DFT-PBE run on monoclinic Mg5 O6 Zn1 (C2/m), neutral oxygen vacancy (V_{O}) (next to 5 Mg and 1 Zn), 36-atom host supercell finished: computed largest eigenvalue gap in the neighborhood of the Fermi level = 2.667 eV, computed energy gap between occupied and unoccupied states = 2.667 eV
PBEsol0 run on YScAl4N6 (Cm), C substituting for N (next to 2 Al), 5.56% C (remark: doubtful) finished: computed largest eigenvalue gap in the neighborhood of the Fermi level = 2.385 eV
DFT (r2SCAN) run on HfZrSi2O8 (Pm) finished: computed largest eigenvalue gap in the neighborhood of the Fermi level = 4.749 eV, computed energy gap between occupied and unoccupied states = 4.749 eV
HSE06@PBE run on rhombohedral Cl6 Si1 Zn1 (R-3), neutral silicon on the zinc site (Si_{Zn}), 32-atom host supercell finished: computed largest eigenvalue gap in the neighborhood of the Fermi level = 2.644 eV, computed energy gap between occupied and unoccupied states = 2.644 eV